Calculated properties

According to rev-vdW-DF2//r²SCAN+rVV10, the etch step (*O)3SiCl + HF(g) + H2O(g) → (*O)2SiClF + *OH + H2O(g) (HF breaking the Si-O back bond, with H2O as the proton's relay) on α-cristobalite SiO2(101) with 4.9 Cl per nm² (1.63 nm² cell) (remark: not checked against measurements; the product is barely a minimum) has an energy of reaction from infinitely separated reactants to surface-bound products prior to desorption of 0.29 eV.

According to r²SCAN-D4//ωB97X-D3(BJ), the gas-phase dissociative electron attachment e⁻ + ScCl2(NMe2) → ScCl2 + NMe2⁻ (remark: not checked against measurements) has a reaction threshold energy from thermochemistry at 0 K of 3.42 eV.

At the RPBE level, C migration along the Σ5 (310)[001] symmetric tilt grain boundary in fcc Au (remark: the same calculation in r2SCAN missed its lab check) shows a [001] diffusion activation energy, migration plus any defect formation of 0.56 eV, a [13̄0] diffusion activation energy, migration plus any defect formation of 0.63 eV, an activation energy in the easiest direction minus the bulk value of 0.07 eV and an activation energy in the easiest direction minus the bulk value, plus the segregation energy of -0.70 eV.

According to r²SCAN+rVV10//rev-vdW-DF2, the reaction cyclo[CH₂CH₂CH₂CH₂CH]* → cyclo[CH₂CH₂CH₂CHCH]* + H* on Al/Cu-terminated η2-CuAl(001) (axes b < c < a) (remark: the same calculation in rev-vdW-DF2 missed its lab check) has a transition-state energy relative to the adsorbed reactant of 1.19 eV.

At the PBE0-D3(BJ)//ωB97X-D3(BJ) level, the gas-phase ion-pair formation e⁻ + Mg(OH)(hfac) → Mg(OH)⁺ + hfac⁻ + e⁻ (hfac: hexafluoroacetylacetonato) (remark: not checked against measurements) shows a reaction threshold energy from thermochemistry at 0 K of 8.79 eV.

At the HSE06 ΔSCF on r²SCAN geometries level, a complex of a substitutional Zn impurity at the Cu site and a substitutional Na impurity at the Cu site in cuprite (Cu₂O) (charge +1, atom: O with 1 Zn at 1.83 Å, 2 Cu at 1.83 Å and 1 Na at 2.12 Å, 1.8 Å from the defect) (remark: such values missed their lab check) shows a ΔBE(O 1s) vs. defect-free bulk of 0.18 eV.

At the HSE06 on r²SCAN geometries level, an In atom (bonded to 5 O; to 6 O without the defect; 2.42 Å from the defect) at an O vacancy (charge +2; the missing O was bonded to 2 In and 2 Zn; nearest metals In at 2.2 Å, Zn at 2.2 Å, In at 2.4 Å, Zn at 2.5 Å and Zn at 3.2 Å) in a-InZnO (In:Zn = 1:5) (remark: such values missed their lab check, which had only other elements; a learned potential made the glass; the structure isn't a minimum in HSE06) shows a C_Q(¹¹⁵In) of 170 MHz.

According to r²SCAN-D4//ωB97X-D3(BJ), the gas-phase dissociative electron attachment e⁻ + PH(NEt2)2 → PH(NEt2)⁻ + NEt2 (remark: not checked against measurements) has a reaction threshold energy from thermochemistry at 0 K of 1.80 eV.

According to PBE0-D3(BJ)/SMD//B3LYP-D4, the silicon nitride wet-etch step in which H2O cleaves the Si-N bond of the model cluster Si(OH)₃-NHSiH₃ in aqueous solution (model with 2 extra explicit waters, reacting associatively in pure water) (remark: this method missed its lab check; the change with temperature is unreliable; ωB97M-V's Si-N barriers are far below those from measured etch rates) has a log10(k_Eyring/s⁻¹) per bond at 80 °C in pure water of -1.3 and a log10(k_Eyring/s⁻¹) per bond at 160 °C in pure water of -0.5.

At the harmonic transition-state theory on RPBE//rev-vdW-DF2 level, the reaction AlHI* → AlH* + I* on Al-terminated D023-ZrAl₃(110) shows a log10 k_fwd (s⁻¹) at 200 °C of 11.6, a log10 k_fwd (s⁻¹) at 300 °C of 11.8, a log10 k_fwd (s⁻¹) at 400 °C of 12.0 and a log10 of the site-normalized backward rate constant in s⁻¹ at unit coverages, 300 °C of 10.4.

At the RPBE level, a single Bi adatom at an A step (with a square microfacet) of Ni(111) (remark: the same calculation in r2SCAN+rVV10 missed its lab check on barriers) shows an activation energy for adatom hopping on the upper terrace of 0.074 eV, a step-edge diffusion barrier (hopping along the step's foot) of 0.271 eV, a downhill hopping barrier across the step, from the upper edge of 0.496 eV, an E_ES (hopping), descent saddle relative to terrace saddle of 0.460 eV, a descent saddle-point energy for the exchange mechanism, relative to the upper-edge adsorption site of 0.440 eV and an ES barrier for descent by exchange, E_saddle(step) − E_saddle(terrace) of 0.405 eV.

At the r²SCAN ΔSCF on r²SCAN+rVV10 geometries level, an O atom (bonded to C, and to 3 Mo of the surface) of intact adsorbed 2,2,6,6-tetramethyl-3,5-heptanedione (enol) on Mo(110) (clean surface) (coverage 0.65 × 10¹⁴ cm⁻²) (remark: its lab check passed, but had no case like this) shows an O 1s binding energy (referenced to the Fermi level, calibrated to one measured line) of 531.53 eV.